Computed values

1. gaseous AuCl2, name: gold dichloride: binary-encounter-Bethe (BEB) theory on Hartree-Fock orbitals with an ωB97M-V threshold (remark: not checked against measurements; Hartree-Fock's electronic state may differ from DFT's) total electron-impact ionization cross section at 100 eV 10.5 Å², total electron-impact ionization cross section at 200 eV 8.47 Å², total electron-impact ionization cross section at 500 eV 5.06 Å², total electron-impact ionization cross section at 1000 eV 3.09 Å²
2. 3C-SiC, sulfur atom occupying a carbon lattice site, charge +2, no free-carrier scattering, 1e20 defects/cm³: PBEsol (partly with r2SCAN force constants) + T-matrix and Boltzmann transport (remark: the same calculation in r2SCAN missed its lab check on dopants that give free carriers; may not be converged in the phonon mesh) lattice thermal conductivity at 300 K (with only the defect's mass change) 373 W/(m K)
3. Mo(110) (clean surface), MoO2Cl2 adsorbed on a full inhibitor layer of (diethylamino)trimethylsilane (bound by SiMe3(NEt2) → C4H10N* + SiC3H9*; 1.3 per nm²), less one molecule per cell,, 1.54 nm² cell, gas at 10 Pa: transition-state theory on r2SCAN+rVV10 (remark: not checked against measurements; with estimated vibrations) log10 of the equilibrium fractional coverage by the intact molecule, ignoring reactions (400 °C) 0.0
4. Ru(0001) (clean surface), reaction Hf(OiPr)4 → Hf(OiPr)3* + OiPr* (Hf(OiPr)4 = tetraisopropoxohafnium), 1.57 nm² cell: r2SCAN+rVV10 (remark: the saddle may be that of another motion) Bader charge of the reacting Hf atom at the transition state 2.29 e, Bader charge of the reacting O atom at the transition state -1.09 e
5. amorphous indium zinc oxide with an atomic In:Zn ratio of 1:5, In atom (bonded to 4 O; to 5 O without the defect; 2.10 Å from the defect) at an O vacancy holding two H (charge +2; as one H on metal and a hydroxyl; the missing O was bonded to 3 In; nearest metals In at 2.1 Å, In at 2.2 Å, In at 2.9 Å, Zn at 3.5 Å and In at 3.6 Å): LAK on r2SCAN geometries (remark: such values missed their lab check, which had only other elements; a learned potential made the glass) quadrupole coupling C_Q of ¹¹⁵In -421 MHz
6. nickel silicide (NiSi2) (Fm-3m), (111) face, outer planes as cut: Si/Si/Ni/Si at depths of 0.0/1.6/2.4/3.1 Å: rev-vdW-DF2 (remark: not checked against measurements; in this method the crystal is unstable against its neighbouring phases) surface energy (at mid-range chemical potentials) 1.5 J/m², surface energy (Si-poor limit) 1.5 J/m², surface energy (Si-rich limit) 1.5 J/m²
7. interstitial O in amorphous Ga-Zn oxide (Ga:Zn = 1:1), charge -1, with O bonded to Zn at 1.94 Å, Ga at 1.94 Å, Zn at 1.99 Å: r2SCAN (remark: a learned potential made the glass) Bader charge of that O -0.93 e
8. gas-phase dissociative electron attachment e⁻ + TaO(OMe)2 → Ta(OMe)2⁻ + O: ωB97M-V//ωB97X-D3(BJ) (remark: not checked against measurements; a ground state's spin is unsure) thermochemical threshold energy at 0 K 7.24 eV
9. beta-MoSi2, cobalt interstitial defect, with the pure elements as reservoirs: rev-vdW-DF2 with HSE06 band edges (remark: an unsure finite-size correction; a lower state may be missing; not checked against measurements) formation energy with Fermi level in mid gap 1.89 eV, most stable charge with Fermi level in mid gap -1 e
10. the gas-phase ion-pair formation e⁻ + RuH(PF3)3 → RuH(PF3)2⁺ + PF3⁻ + e⁻: ωB97M-V//ωB97X-D3(BJ) (remark: not checked against measurements) thermochemical threshold energy at 0 K 9.08 eV
11. dissociation of adsorbed CH3CH into CH2CH* and H* on Al-terminated θ-CuAl2(001): harmonic transition-state theory on RPBE//rev-vdW-DF2 log10 of the forward rate constant in s⁻¹ (200 °C) -2.8, log10 of the forward rate constant in s⁻¹ (300 °C) -0.2, log10 of the forward rate constant in s⁻¹ (400 °C) 1.7, log10 of the backward rate constant in s⁻¹ (300 °C, per site at unit coverages) 1.7
12. first transition state for Si–O bond cleavage in Si(OSiH3)F2-OSiH3 (SiO2 cluster model) by HCl in water, 3 further explicit waters, etchant at 1 mol/L, its parts already together, associative path; at this point: Si-O forms: B3LYP-D4/C-PCM Si-O distance (bond to the leaving group) 1.623 Å, magnitude of the imaginary frequency 161 cm-1, Si-O distance (forming bond) 2.287 Å, angle between the forming bond and the bond to the leaving group 85 degrees